DFT results

1. nitrogen–titanium neutral-atom pair in isolation, best candidate found for the electronic ground state: scalar-relativistic r²SCAN energy of the next electron configuration found above the lowest (0.1 Å apart) 0.23 eV, energy of the next electron configuration found above the lowest (0.125 Å apart) 0.55 eV, energy of the next electron configuration found above the lowest (0.15 Å apart) 0.96 eV, energy of the next electron configuration found above the lowest (0.4 Å apart) 0.99 eV, energy of the next electron configuration found above the lowest (0.45 Å apart) 0.05 eV, energy of the next electron configuration found above the lowest (0.5 Å apart) 0.76 eV
2. h-BN (P6₃/mmc), K interstitial: HSE06 distance from the K atom to its nearest neighbour, N (charge +1) 2.58 Å, distance from the K atom to its nearest neighbour, B (charge 0) 2.40 Å